First-principles data

crystal	space group	system	theory	remark	result	experimental value
(1 1 1)-oriented Pt2NiAl surface	P4/mmm	-	r2SCAN	on (111), O next to Al and Ni, H to Ni and Pt	energy of dissociatively adsorbed H2O with adjacent fragments, using the r²SCAN functional -0.99 eV	-
GeO (germanium(II) oxide)	P212121	-	HSE06	-	magnetic moment 0.00 Bohr magnetons per atom	-
(1 0 0)-oriented L10 PdAu surface	-	-	r2SCAN	-	surface energy 1.45 J m-2	-
Ta5CN4	P-6m2	-	r2SCAN	-	G 244 GPa; elastic modulus 592 GPa	-
ScHfFe4	F-43m	-	r2SCAN	-	G 85 GPa; elastic modulus 212 GPa	-
(1 1 0)-oriented MgRhSn2 surface	C2/m	-	r2SCAN	-	surface energy 0.84 J m-2	-
ThHfO4	C2/c	-	r2SCAN	-	G 81 GPa; elastic modulus 211 GPa	-
Pb2GeO4 (lead orthogermanate)	P42/mbc	-	r2SCAN	-	crystallographic density D_x 8.40 g/cc; decomposition energy (negative if stable) 43 meV/atom; cohesive energy E_c 4.48 eV per atom	-
Ni3ZnGaAl	Amm2	-	r2SCAN	-	average volume per atom 11.8 A^3/atom	-
Zr6Cu3P8	R-3m	-	r2SCAN	-	G 72 GPa; elastic modulus 181 GPa	-
(1 0 0)-oriented BaCa2Ru2O7 surface	Cmc21	-	r2SCAN	-	electron work function 2.84 eV	-
MnCo2Ir5	Amm2	-	r2SCAN	-	formation energy -0.06 eV per atom	-
MgCdHfO4	P4122	-	r²SCAN+rVV10	-	G 51 GPa; elastic modulus 137 GPa	-
MoHg7P12N	P63	-	r²SCAN+rVV10	-	crystallographic density D_x 7.16 g/cc; decomposition energy (negative if stable) 272 meV/atom; cohesive energy E_c 2.65 eV per atom	-
BaSr2Nb6F20	Cc	neutral Nb vacancy defect (Vac_Nb)	r2SCAN	-	ΔM_tot per vacancy 1 Bohr magnetons	-
Cr5N6	P63/mcm	neutral N vacancy defect (Vac_N)	r²SCAN with the RPA's correction	-	RPA-corrected E_f(V_N) 1.59 eV	-
Ba13Au14As14	P-3	-	r2SCAN	-	formation energy -1.02 eV per atom	-
LiCoGe2	Fm-3m	dilute limit of As doping	r2SCAN	-	solution energy of As 0.03 eV; enthalpy of solution of As at saturation 1.60 eV; As impurity relaxation volume Ω_rel 2.7 Å^3; solution enthalpy difference (at saturation minus from the element) 1.57 eV	-
Nb3B2	P4/mbm	-	r2SCAN	-	crystallographic density D_x 7.86 g/cc; decomposition energy (negative if stable) -32 meV/atom; cohesive energy E_c 7.05 eV per atom; total DOS at the Fermi energy 0.27 per eV per atom	density 7.95 g/cm³ (tetragonal, theoretical density)
CrTi17O36	Cm	-	r²SCAN+U	-	G 63 GPa; elastic modulus 172 GPa	-
CuCdGaS3	Cm	neutral S vacancy, S-rich	r2SCAN	-	defect formation energy 2.45 eV	-
K3HgInTeS3	P21/c	-	r2SCAN	-	G 8 GPa; elastic modulus 22 GPa	-
Ti2Tc2O11	R-3m	-	r²SCAN+rVV10	-	G 28 GPa; elastic modulus 68 GPa	-
LiSr2Zn2GaN4	C2/m	-	r2SCAN	-	formation energy -0.56 eV per atom	-